DFT results

Crystal	Space group	Functional	Result	experiment
CsLaSiO4	P2_1/c	r²SCAN	density 5.39 g cm⁻³; cohesive energy 6.02 eV atom⁻¹	-
Ti3B2N2	R-3m	r²SCAN	density 5.05 g cm⁻³; formation energy ΔE_cp relative to the most competing phases 35 meV atom⁻¹; cohesive energy 6.70 eV atom⁻¹; density of states at the Fermi level 0.24 per eV per atom	-
MnSc2N2	I4/mmm	r²SCAN	density 4.66 g cm⁻³; cohesive energy 5.80 eV atom⁻¹; density of states at the Fermi level 0.258 per eV per atom	-
BiVTeO6	P2_12_12	r²SCAN	density 5.57 g cm⁻³; formation energy ΔE_cp relative to the most competing phases 118 meV atom⁻¹; cohesive energy 4.56 eV atom⁻¹	-
TlBi3Te2I6	Pc	r²SCAN+rVV10	density 6.29 g cm⁻³; formation energy ΔE_cp relative to the most competing phases 28 meV atom⁻¹; cohesive energy 2.45 eV atom⁻¹	-
SrCr2O4	Pnma	r²SCAN	density 5.56 g cm⁻³; formation energy ΔE_cp relative to the most competing phases 45 meV atom⁻¹; cohesive energy 5.51 eV atom⁻¹	-
huntite-type NdAl3(BO3)4	-	r²SCAN	density 4.16 g cm⁻³; formation energy ΔE_cp relative to the most competing phases -13 meV atom⁻¹	density = 4.15 g/cm³ (huntite, from lattice constants)
CaPdO2	C2/m	r²SCAN	density 5.65 g cm⁻³; formation energy ΔE_cp relative to the most competing phases 107 meV atom⁻¹; cohesive energy 4.83 eV atom⁻¹	-
ScAlO3	P6_3/mmc	r²SCAN	density 3.85 g cm⁻³; formation energy ΔE_cp relative to the most competing phases 24 meV atom⁻¹; cohesive energy 6.79 eV atom⁻¹	ScAlO3 (perovskite, Pnma): density = 4.28 g/cm³
Hf2Zr3C3	P6_3/mmc	r²SCAN	density 8.82 g cm⁻³; formation energy ΔE_cp relative to the most competing phases 45 meV atom⁻¹; cohesive energy 7.40 eV atom⁻¹; density of states at the Fermi level 0.42 per eV per atom	-
K2ZnV2O7	P-42_1m	r²SCAN+rVV10	density 3.06 g cm⁻³; formation energy ΔE_cp relative to the most competing phases -13 meV atom⁻¹; cohesive energy 5.22 eV atom⁻¹	-
B2O3	P3_121	r²SCAN	density 1.10 g cm⁻³; cohesive energy 6.68 eV atom⁻¹	B2O3 (amorphous): density = 1812 kg/m³ (298 K); B2O3 (phase not stated): cohesive energy = 6.18 eV per atom